formula	system	method	remark	result
cluster of 5 Pt atoms on freestanding single-layer MoS2 with one S vacancy per 16 top-layer S sites	best structure from the search, no reaction with the substrate	rev-vdW-DF2	the same calculation in r2SCAN+rVV10 missed its lab check; the program warned about an electronic state	mean adsorption energy per atom relative to free atoms (positive = exothermic) 4.56 eV
6-atom Pt cluster on single-layer hexagonal BN	best structure from the search, no reaction with the substrate	rev-vdW-DF2	the same calculation in r2SCAN+rVV10 missed its lab check; the program warned about an electronic state; a cluster changed between flat and heaped in this method; the flat form isn't level	mean adsorption energy per atom relative to free atoms (positive = exothermic) 3.76 eV
2-atom Mo cluster on the bare m-HfO2(-111) surface	best structure from the search, no reaction with the substrate	HSE06+D3(BJ)//r2SCAN+rVV10	the same calculation in r2SCAN+rVV10 missed its lab check	mean adsorption energy per atom relative to free atoms (positive = exothermic) 2.62 eV
a 4-atom Sn cluster on α-cristobalite SiO2(101) with 4.9 single silanols per nm²	lowest form found, unreacted with the surface	DFT (PBEsol)	the same calculation in r2SCAN+rVV10 missed its lab check; the program warned about an electronic state	mean adsorption energy per atom relative to free atoms (positive = exothermic) 2.63 eV
Pt5/Pt(111)	best structure from the search, no reaction with the substrate	DFT (PBEsol)	the same calculation in r2SCAN+rVV10 missed its lab check; the program warned about an electronic state	mean adsorption energy per atom relative to free atoms (positive = exothermic) 5.57 eV
Ni_3 cluster on the clean α-Al2O3(0001) surface	best structure from the search, no reaction with the substrate	rev-vdW-DF2	the same calculation in r2SCAN+rVV10 missed its lab check; the program warned about an electronic state; the flat form isn't level	mean adsorption energy per atom relative to free atoms (positive = exothermic) 2.94 eV
Pt_4 cluster on the clean Ta-terminated θ-TaN(0001) surface	best structure from the search, no reaction with the substrate	DFT (PBEsol)	the same calculation in r2SCAN+rVV10 missed its lab check; the program warned about an electronic state	mean adsorption energy per atom relative to free atoms (positive = exothermic) 7.72 eV
nickel cluster (n = 5) on a bare GaN(10-10) substrate	best structure from the search, no reaction with the substrate	rev-vdW-DF2	the same calculation in r2SCAN+rVV10 missed its lab check; the program warned about an electronic state	mean adsorption energy per atom relative to free atoms (positive = exothermic) 3.78 eV
a 5-atom Sn cluster on Mo(110)	lowest form found, unreacted with the surface	DFT (PBEsol)	the same calculation in r2SCAN+rVV10 missed its lab check; the program warned about an electronic state	mean adsorption energy per atom relative to free atoms (positive = exothermic) 4.84 eV
Pt3/Ta(110)	best structure from the search, no reaction with the substrate	DFT (PBEsol)	the same calculation in r2SCAN+rVV10 missed its lab check; the program warned about an electronic state	mean adsorption energy per atom relative to free atoms (positive = exothermic) 7.65 eV
Pt_4/O-TiN(111) (full O layer on the next N sites)	best structure from the search, no reaction with the substrate	DFT (PBEsol)	the same calculation in r2SCAN+rVV10 missed its lab check; a larger cell may hold a lower, longer shape; rests on an intact structure that is metastable against reacting with the surface; the program warned about an electronic state; an idealized termination	mean adsorption energy per atom relative to free atoms (positive = exothermic) 3.88 eV
tin cluster (n = 4) on a bare AlN(10-10) substrate	best structure from the search, no reaction with the substrate	DFT (PBEsol)	the same calculation in r2SCAN+rVV10 missed its lab check; the program warned about an electronic state	mean adsorption energy per atom relative to free atoms (positive = exothermic) 3.58 eV
Co_2 cluster on Si(111):H with each top-layer Si atom bonded to one H	lowest-energy motif found, surface reactions not excluded	r2SCAN+rVV10	this method missed its lab check; it reacts with the surface, and a lower structure may well be missing	mean adsorption energy per atom relative to free atoms (positive = exothermic) 3.14 eV
nickel cluster (n = 6) on a bare MgO(100) substrate	best structure from the search, no reaction with the substrate	HSE06+D3(BJ)//r2SCAN+rVV10	the same calculation in r2SCAN+rVV10 missed its lab check	mean adsorption energy per atom relative to free atoms (positive = exothermic) 2.44 eV; E_frag (4 + 2 atoms, fragments adsorbed) 1.81 eV
Pt3/Al(111)	best structure from the search, no reaction with the substrate	DFT (PBEsol)	the same calculation in r2SCAN+rVV10 missed its lab check; the program warned about an electronic state	mean adsorption energy per atom relative to free atoms (positive = exothermic) 6.94 eV
a 2-atom Ni cluster on bare GaAs(110)	lowest form found, including any reaction with the surface	rev-vdW-DF2	the same calculation in r2SCAN+rVV10 missed its lab check; an atom lies within the surface; it reacts with the surface, and a lower structure may well be missing; the program warned about an electronic state	mean adsorption energy per atom relative to free atoms (positive = exothermic) 3.92 eV
monolayer WS2 with an adsorbed Al_4 cluster	best structure from the search, no reaction with the substrate	HSE06+D3(BJ)//r2SCAN+rVV10	the same calculation in r2SCAN+rVV10 missed its lab check	mean adsorption energy per atom relative to free atoms (positive = exothermic) 2.12 eV; E_frag (2 + 2 atoms, fragments adsorbed) 2.11 eV
a 4-atom Ir cluster on monolayer MoSe2	lowest form found, unreacted with the surface	HSE06+D3(BJ)//r2SCAN+rVV10	the same calculation in r2SCAN+rVV10 missed its lab check; the program warned about an electronic state	mean adsorption energy per atom relative to free atoms (positive = exothermic) 4.05 eV
1T-HfS2-monolayer-supported Pt2 cluster	lowest-energy motif found, surface reactions not excluded	rev-vdW-DF2	the same calculation in r2SCAN+rVV10 missed its lab check; it reacts with the surface, and a lower structure may well be missing; the program warned about an electronic state	mean adsorption energy per atom relative to free atoms (positive = exothermic) 4.73 eV
Pt6/Ru(0001)	best structure from the search, no reaction with the substrate	DFT (PBEsol)	the same calculation in r2SCAN+rVV10 missed its lab check; a larger cell may hold a lower, longer shape; the program warned about an electronic state	mean adsorption energy per atom relative to free atoms (positive = exothermic) 6.33 eV
Pt_4 cluster on the clean wurtzite ZnO(10-10) surface	best structure from the search, no reaction with the substrate	DFT (PBEsol)	the same calculation in r2SCAN+rVV10 missed its lab check; rests on an intact structure that is metastable against reacting with the surface; the program warned about an electronic state	mean adsorption energy per atom relative to free atoms (positive = exothermic) 4.51 eV
Ru_2 on clean Ge(100)-p(2×2) with buckled dimers	lowest-energy motif found, surface reactions not excluded	HSE06+D3(BJ)//r2SCAN+rVV10	the same calculation in r2SCAN+rVV10 missed its lab check; an atom lies within the surface; it reacts with the surface, and a lower structure may well be missing; the program warned about an electronic state	mean adsorption energy per atom relative to free atoms (positive = exothermic) 4.43 eV
a 4-atom Pt cluster on Cu(100)	lowest form found, unreacted with the surface	DFT (PBEsol)	the same calculation in r2SCAN+rVV10 missed its lab check; a larger cell may hold a lower, longer shape; the program warned about an electronic state	mean adsorption energy per atom relative to free atoms (positive = exothermic) 5.91 eV
a 2-atom W cluster on monolayer 1T-PtSe2	lowest form found, unreacted with the surface	HSE06+D3(BJ)//r2SCAN+rVV10	the same calculation in r2SCAN+rVV10 missed its lab check; rests on an intact structure that is metastable against reacting with the surface; the flat form isn't level	mean adsorption energy per atom relative to free atoms (positive = exothermic) 3.49 eV
ruthenium cluster (n = 2) on a bare InP(110) substrate	lowest-energy motif found, surface reactions not excluded	HSE06+D3(BJ)//r2SCAN+rVV10	the same calculation in r2SCAN+rVV10 missed its lab check; may include a change of the surface itself; an atom lies within the surface; it reacts with the surface, and a lower structure may well be missing	mean adsorption energy per atom relative to free atoms (positive = exothermic) 4.56 eV
supported Cu_6 cluster on NH2- and NH-covered β-Si3N4(10-10) (4.5 and 4.5 per nm², respectively)	best structure from the search, no reaction with the substrate	HSE06+D3(BJ)//r2SCAN+rVV10	the same calculation in r2SCAN+rVV10 missed its lab check	mean adsorption energy per atom relative to free atoms (positive = exothermic) 2.24 eV; E_frag (4 + 2 atoms, fragments adsorbed) 1.11 eV
Pt3 cluster adsorbed on graphene	best structure from the search, no reaction with the substrate	rev-vdW-DF2	the same calculation in r2SCAN+rVV10 missed its lab check; the program warned about an electronic state	mean adsorption energy per atom relative to free atoms (positive = exothermic) 3.13 eV
cluster of 6 Pt atoms on adsorbate-free tetragonal W2N(001) isostructural with β-Mo2N	best structure from the search, no reaction with the substrate	DFT (PBEsol)	the same calculation in r2SCAN+rVV10 missed its lab check; rests on an intact structure that is metastable against reacting with the surface; the program warned about an electronic state; the surface is metastable, as it has a lower form	mean adsorption energy per atom relative to free atoms (positive = exothermic) 6.78 eV
a 3-atom Sn cluster on W(110)	lowest form found, unreacted with the surface	DFT (PBEsol)	the same calculation in r2SCAN+rVV10 missed its lab check; the program warned about an electronic state	mean adsorption energy per atom relative to free atoms (positive = exothermic) 4.88 eV
a 2-atom Nb cluster on monolayer WSe2	lowest form found, unreacted with the surface	DFT (PBEsol)	the same calculation in r2SCAN+rVV10 missed its lab check; the program warned about an electronic state	mean adsorption energy per atom relative to free atoms (positive = exothermic) 3.58 eV
a 3-atom Pt cluster on Ir(111)	lowest form found, unreacted with the surface	DFT (PBEsol)	the same calculation in r2SCAN+rVV10 missed its lab check; the program warned about an electronic state	mean adsorption energy per atom relative to free atoms (positive = exothermic) 5.76 eV
a 2-atom Pt cluster on bare β-Mo2N(001)	lowest form found, unreacted with the surface	DFT (PBEsol)	the same calculation in r2SCAN+rVV10 missed its lab check; rests on an intact structure that is metastable against reacting with the surface; the program warned about an electronic state; the flat form may be barely stable, or a saddle	mean adsorption energy per atom relative to free atoms (positive = exothermic) 5.63 eV